Formula, Symmetry, Method, Result
ScBaS2F, P4/mmm, DFT (r2SCAN), first moment of the normalized barium partial phonon density of states 77 cm-1; first moment of the normalized scandium partial phonon density of states 237 cm-1; first moment of the normalized sulfur partial phonon density of states 213 cm-1; first moment of the normalized fluorine partial phonon density of states 242 cm-1
chalcopyrite MgSiN2, -, DFT (r2SCAN), first moment of the normalized magnesium partial phonon density of states 333 cm-1; first moment of the normalized silicon partial phonon density of states 530 cm-1; first moment of the normalized nitrogen partial phonon density of states 628 cm-1
cubic NaClO3, -, DFT (r2SCAN), first moment of the normalized sodium partial phonon density of states 168 cm-1; first moment of the normalized chlorine partial phonon density of states 490 cm-1; first moment of the normalized oxygen partial phonon density of states 421 cm-1
Sc4BCl6, Pbam, DFT (r2SCAN), first moment of the normalized scandium partial phonon density of states 224 cm-1; first moment of the normalized boron partial phonon density of states 502 cm-1; first moment of the normalized chlorine partial phonon density of states 182 cm-1
C8H10N2, P2_1/c, r²SCAN+rVV10, first moment of the normalized carbon partial phonon density of states 827 cm-1; first moment of the normalized hydrogen partial phonon density of states 1702 cm-1; first moment of the normalized nitrogen partial phonon density of states 513 cm-1
Ag3Cr(NH3)6(CN)6·2H2O, P-1, r²SCAN+rVV10, first moment of the normalized silver partial phonon density of states 88 cm-1; first moment of the normalized chromium partial phonon density of states 297 cm-1; first moment of the normalized carbon partial phonon density of states 623 cm-1; first moment of the normalized oxygen partial phonon density of states 336 cm-1; first moment of the normalized nitrogen partial phonon density of states 546 cm-1; first moment of the normalized hydrogen partial phonon density of states 1719 cm-1
Ca2N2S, C2/c, DFT (r2SCAN), first moment of the normalized calcium partial phonon density of states 185 cm-1; first moment of the normalized nitrogen partial phonon density of states 450 cm-1; first moment of the normalized sulfur partial phonon density of states 223 cm-1
Ta2Ni3S8 (tantalum nickel sulfide), Pbam, DFT (r2SCAN), first moment of the normalized nickel partial phonon density of states 225 cm-1; first moment of the normalized tantalum partial phonon density of states 150 cm-1; first moment of the normalized sulfur partial phonon density of states 294 cm-1
C4H6CoO6, P21/c, r²SCAN+U+rVV10, first moment of the normalized cobalt partial phonon density of states 213 cm-1; first moment of the normalized hydrogen partial phonon density of states 1694 cm-1; first moment of the normalized carbon partial phonon density of states 897 cm-1; first moment of the normalized oxygen partial phonon density of states 511 cm-1
Ba4Ir3TaO12 (barium iridium tantalum oxide), R-3m, DFT (r2SCAN), first moment of the normalized barium partial phonon density of states 99 cm-1; first moment of the normalized iridium partial phonon density of states 195 cm-1; first moment of the normalized tantalum partial phonon density of states 183 cm-1; first moment of the normalized oxygen partial phonon density of states 424 cm-1
Sc2CoSi2 (scandium cobalt silicide), C2/m, DFT (r2SCAN), first moment of the normalized scandium partial phonon density of states 209 cm-1; first moment of the normalized cobalt partial phonon density of states 202 cm-1; first moment of the normalized silicon partial phonon density of states 309 cm-1
TiFeAs (titanium iron arsenide), P-62m, DFT (r2SCAN), first moment of the normalized titanium partial phonon density of states 222 cm-1; first moment of the normalized iron partial phonon density of states 201 cm-1; first moment of the normalized arsenic partial phonon density of states 209 cm-1
Sr2CuRhO6 (strontium copper rhodium oxide), I4/m, DFT (r2SCAN), first moment of the normalized strontium partial phonon density of states 129 cm-1; first moment of the normalized copper partial phonon density of states 199 cm-1; first moment of the normalized rhodium partial phonon density of states 251 cm-1; first moment of the normalized oxygen partial phonon density of states 360 cm-1
SrCaSn2Te4, P2/m, r²SCAN+rVV10, first moment of the normalized strontium partial phonon density of states 111 cm-1; first moment of the normalized calcium partial phonon density of states 147 cm-1; first moment of the normalized tin partial phonon density of states 71 cm-1; first moment of the normalized tellurium partial phonon density of states 85 cm-1
Ba3Fe2WO9 (barium iron tungsten oxide), P6_3mc, r²SCAN+U, first moment of the normalized barium partial phonon density of states 103 cm-1; first moment of the normalized iron partial phonon density of states 248 cm-1; first moment of the normalized tungsten partial phonon density of states 188 cm-1; first moment of the normalized oxygen partial phonon density of states 394 cm-1
NdCl3O12, P6_3/m, DFT (r2SCAN), first moment of the normalized neodymium partial phonon density of states 127 cm-1; first moment of the normalized chlorine partial phonon density of states 668 cm-1; first moment of the normalized oxygen partial phonon density of states 492 cm-1
SrNb4O6 (strontium niobium oxide), P4/mmm, DFT (r2SCAN), first moment of the normalized strontium partial phonon density of states 88 cm-1; first moment of the normalized niobium partial phonon density of states 220 cm-1; first moment of the normalized oxygen partial phonon density of states 418 cm-1
CuMg2V2O8 (copper magnesium vanadium oxide), P2_1/c, DFT (r2SCAN), first moment of the normalized copper partial phonon density of states 203 cm-1; first moment of the normalized magnesium partial phonon density of states 304 cm-1; first moment of the normalized vanadium partial phonon density of states 409 cm-1; first moment of the normalized oxygen partial phonon density of states 454 cm-1
HfV2Ga4, I4/mmm, DFT (r2SCAN), first moment of the normalized hafnium partial phonon density of states 109 cm-1; first moment of the normalized vanadium partial phonon density of states 239 cm-1; first moment of the normalized gallium partial phonon density of states 177 cm-1
Ba3Mo2O9 (barium molybdenum oxide), R-3c, DFT (r2SCAN), first moment of the normalized barium partial phonon density of states 91 cm-1; first moment of the normalized molybdenum partial phonon density of states 261 cm-1; first moment of the normalized oxygen partial phonon density of states 408 cm-1
Cm6HfO12, R-3, DFT (r2SCAN), average phonon frequency of Cm 110 cm-1; first moment of the normalized hafnium partial phonon density of states 150 cm-1; first moment of the normalized oxygen partial phonon density of states 354 cm-1
Nd4N2Te3, Pnma, r²SCAN+rVV10, first moment of the normalized neodymium partial phonon density of states 119 cm-1; first moment of the normalized nitrogen partial phonon density of states 455 cm-1; first moment of the normalized tellurium partial phonon density of states 95 cm-1
KSi (potassium silicide), P-43n, DFT (r2SCAN), first moment of the normalized potassium partial phonon density of states 102 cm-1; first moment of the normalized silicon partial phonon density of states 238 cm-1
Zn2Sn2SbAs3, C2, r²SCAN+rVV10, "phonon band centre 150 cm-1; Debye temperature θ_D from the average phonon frequency 288 K; width of the widest forbidden frequency range between phonon bands 0 cm-1; phonon zero-point energy E_ZP 27.9 meV per atom; constant-volume specific heat (Cv, 298 K) 0.265 J g⁻¹ K⁻¹"
TiRhAs (titanium rhodium arsenide), F-43m, DFT (r2SCAN), first moment of the normalized titanium partial phonon density of states 246 cm-1; first moment of the normalized rhodium partial phonon density of states 174 cm-1; first moment of the normalized arsenic partial phonon density of states 191 cm-1
AgCuS (silver copper sulfide), Pnma, DFT (r2SCAN), first moment of the normalized silver partial phonon density of states 71 cm-1; first moment of the normalized copper partial phonon density of states 117 cm-1; first moment of the normalized sulfur partial phonon density of states 257 cm-1
CaIrO4 (calcium iridium oxide), P2_1, DFT (r2SCAN), "phonon band centre 358 cm-1; Debye temperature θ_D from the average phonon frequency 686 K; width of the widest forbidden frequency range between phonon bands 107 cm-1; phonon zero-point energy E_ZP 66.5 meV per atom; constant-volume specific heat (Cv, 298 K) 0.386 J g⁻¹ K⁻¹"
Ca2InVO6 (calcium indium vanadium oxide), P2_1/c, DFT (r2SCAN), first moment of the normalized calcium partial phonon density of states 207 cm-1; first moment of the normalized indium partial phonon density of states 179 cm-1; first moment of the normalized vanadium partial phonon density of states 299 cm-1; first moment of the normalized oxygen partial phonon density of states 402 cm-1
Pb2CdBr6 (lead cadmium bromide), P-3, r²SCAN+rVV10, first moment of the normalized lead partial phonon density of states 59 cm-1; first moment of the normalized cadmium partial phonon density of states 89 cm-1; first moment of the normalized bromine partial phonon density of states 99 cm-1
Rb2MnF5, P4/mmm, r²SCAN+U, first moment of the normalized rubidium partial phonon density of states 74 cm-1; first moment of the normalized manganese partial phonon density of states 310 cm-1; first moment of the normalized fluorine partial phonon density of states 260 cm-1
Rb4La3CeSe8 (rubidium lanthanum cerium selenide), R-3m, r²SCAN+rVV10, first moment of the normalized rubidium partial phonon density of states 79 cm-1; first moment of the normalized lanthanum partial phonon density of states 109 cm-1; first moment of the normalized cerium partial phonon density of states 108 cm-1; first moment of the normalized selenium partial phonon density of states 120 cm-1
InSbSe2, R-3m, r²SCAN+rVV10, "phonon band centre 87 cm-1; Debye temperature θ_D from the average phonon frequency 168 K; width of the widest forbidden frequency range between phonon bands 0 cm-1; phonon zero-point energy E_ZP 16.3 meV per atom; constant-volume specific heat (Cv, 298 K) 0.249 J g⁻¹ K⁻¹"